Calculated properties

According to transition-state theory on optB88-vdW//r2SCAN+rVV10, the reaction Hf(NMe2)4 → Hf(NMe2)3* + NMe2* (Hf(NMe2)4 = tetrakis(dimethylamido)hafnium) at a full inhibitor layer of thiophene (bound by thiophene → C4H4S*; 2.7 per nm²) on clean W(110) surface (supercell area 1.48 nm², p_gas = 10 Pa) (remark: not checked against measurements; with estimated vibrations) has a log k (base 10, k in s⁻¹) for the surface reaction from the adsorbed state at 250 °C of -6.8. According to transition-state theory on rev-vdW-DF2//r2SCAN+rVV10, the reaction O-H* + Ru(EtCp)2 → O-Ru(EtCp)* + EtCpH (Ru(EtCp)2 = bis(ethylcyclopentadienyl)ruthenium) at a full inhibitor layer of 1,2,4-triazole (bound by triazole + OH* → C2H2N3* + H2O; 3.4 per nm²) on amorphous SiO2 with 4.1 OH/nm² (supercell area 1.45 nm², p_gas = 10 Pa) (remark: not checked against measurements; from a constrained structure, not a true saddle; one patch of a glass that a learned potential made; the slab has a lower form; with estimated vibrations) has a log k (base 10, k in s⁻¹) for the surface reaction from the adsorbed state at 250 °C of -46.4. At the transition-state theory on optB88-vdW//r2SCAN+rVV10 level, the reaction O-[C4H12NSi]* + Hf(OtBu)4 → O-Hf(OtBu)3* + [C4H12NSi]OtBu (Hf(OtBu)4 = tetrakis(tert-butoxo)hafnium) at a full inhibitor layer of bis(dimethylamino)dimethylsilane (bound by SiMe2(NMe2)2 + H* → SiC4H12N* + C2H7N; 1.7 per nm²) on amorphous HfO2 with 6.7 OH per nm² (1.19 nm² cell, gas at 10 Pa) (remark: not checked against measurements; crowded by its periodic images; from a constrained structure, not a true saddle; one patch of a glass that a learned potential made; with estimated vibrations) shows a log k (base 10, k in s⁻¹) for the surface reaction from the adsorbed state at 250 °C of -11.9. At the transition-state theory on optB88-vdW//r2SCAN+rVV10 level, the reaction MoCl5 → MoCl5* (between the inhibitors) at a full inhibitor layer of butanal (bound by butanal → C4H7O* + ½ H2; 5.9 per nm²), less one molecule per cell, on clean Mo(110) surface (supercell area 1.54 nm², p_gas = 10 Pa) (remark: not checked against measurements; each molecule is taken to wait as the bound ion; from a constrained structure, not a true saddle; the adsorbed precursor is ionized, so this holds only at about one per cell; the inhibitors move aside, over an unknown barrier; the top may be a constrained point on the way into the layer; with estimated vibrations) shows a log k (base 10, k in s⁻¹) for the surface reaction from the adsorbed state at 400 °C of 9.5.